DFT results

r²SCAN+rVV10 gives Pm-3m Sc3InN(110) on P21/c As2Se3(010) a closest atomic contact across the interface of 2.56 Å and a potential step due to the interface dipole of -2.59 eV.
r²SCAN+rVV10 predicts that I4/mcm W5Si3(100) on Im-3m Nb(110) has a work of separation W_sep of 3.50 J/m², a closest atomic contact across the interface of 2.48 Å and a work function difference (W5Si3 minus Nb) of -0.379 eV.
r²SCAN+rVV10 gives R-3m Ba3Nb2O8(01-12) on Pnma SrCO3(001), coincidence cell 2 a work of separation W_sep of 0.795 J/m², a closest atomic contact across the interface of 2.37 Å and a potential step due to the interface dipole of 0.679 eV.
r²SCAN+rVV10 gives I4/mcm CuAl2(110) on P6/mmm TaB2(0001), coincidence cell 3 a work of separation W_sep of 3.92 J/m², a closest atomic contact across the interface of 2.65 Å and a work function difference (CuAl2 minus TaB2) of -0.461 eV.
r²SCAN+rVV10 predicts that P21/m ZrTe3(001) on Ia-3d Y3Al5O12(100) (remark: this method failed a lab check: work of separation) has a work of separation W_sep of 0.460 J/m².
r2SCAN gives PtZr on amorphous ZrO2 (remark: a learned potential made the glass) a work function of the metal surface exposed by separating the interface of 3.52 eV and a work of separation with slabs frozen at the interface geometry of 3.23 J/m².
r²SCAN+rVV10 with HSE06 band edges predicts that a Pm-3m FeNi3(110) contact on P21/c HfO2(10-1) (remark: this method failed a lab check: a barrier's change between two metals on one substrate) has a ΦBn of 2.23 eV and a ΦBp of 3.44 eV.
r²SCAN+rVV10 gives Pm-3n Nb3Ge(110) on Pm-3m TmTl(110) a work of separation W_sep of 2.91 J/m², a closest atomic contact across the interface of 2.87 Å and a work function difference (Nb3Ge minus TmTl) of -0.186 eV.